Q: What does RPA@r2SCAN give for rhombohedral Na2SiTeO6 (R3, #146)?
A: The formation energy is -2.0 eV/atom.